- CoGe2 in I4/mmm: r²SCAN speed of sound (longitudinal, polycrystalline) 4.708 km/s, aggregate shear-wave velocity VS 2.105 km/s, θD from elastic constants 294.1 K
- CsCl-type CoSi: r²SCAN (remark: doubtful: the cell is unstable against strain in DFT) speed of sound (longitudinal, polycrystalline) 6.973 km/s, aggregate shear-wave velocity VS 3.541 km/s, θD from elastic constants 538.8 K [measured: CoSi (P213): Debye temperature = 510 K (calorimetric)]
- cubic NbIr2 in Fd-3m, #227: PET-OMat-S (machine-learned potential) speed of sound (longitudinal, polycrystalline) 5.290 km/s, aggregate shear-wave velocity VS 2.914 km/s, θD from elastic constants 381.6 K
- IrGe2 in Fm-3m: MACE-MPA-0 (machine-learned potential) speed of sound (longitudinal, polycrystalline) 4.153 km/s, aggregate shear-wave velocity VS 1.549 km/s, θD from elastic constants 201.6 K
- Rb3NiH6 in Fm-3m: MACE-MPA-0 (machine-learned potential) speed of sound (longitudinal, polycrystalline) 2.660 km/s, aggregate shear-wave velocity VS 1.392 km/s, θD from elastic constants 181.5 K
- MgLuCu2 in Amm2: GGA-PBEsol speed of sound (longitudinal, polycrystalline) 3.894 km/s, aggregate shear-wave velocity VS 1.995 km/s, θD from elastic constants 254.3 K
- CsAsCl6 in F-43m, on the lattice of CsVCl6: PET-OMat-S (machine-learned potential) speed of sound (longitudinal, polycrystalline) 1.783 km/s, aggregate shear-wave velocity VS 0.818 km/s, θD from elastic constants 83.27 K
- cubic WRh3 in Pm-3m, #221: HSEsol speed of sound (longitudinal, polycrystalline) 6.291 km/s, aggregate shear-wave velocity VS 3.506 km/s, θD from elastic constants 486.9 K
- cubic Zn4N in Pm-3m, #221: SevenNet-0 (machine-learned potential) speed of sound (longitudinal, polycrystalline) 3.332 km/s, aggregate shear-wave velocity VS 1.204 km/s, θD from elastic constants 171.5 K
- cubic CrRuFeAl in F-43m, #216: MACE-MPA-0 (machine-learned potential) speed of sound (longitudinal, polycrystalline) 6.203 km/s, aggregate shear-wave velocity VS 3.293 km/s, θD from elastic constants 468.5 K
- cubic MgTiCu4 in F-43m, #216: PET-OMAD-S (machine-learned potential) speed of sound (longitudinal, polycrystalline) 5.417 km/s, aggregate shear-wave velocity VS 2.954 km/s, θD from elastic constants 413.8 K
- Al in Fm-3m: WC speed of sound (longitudinal, polycrystalline) 6.632 km/s, aggregate shear-wave velocity VS 3.309 km/s, θD from elastic constants 435.3 K [measured: longitudinal speed of sound = 6.38 km/s, transverse speed of sound = 3.13 km/s, Debye temperature = 428 K (low-temperature value)]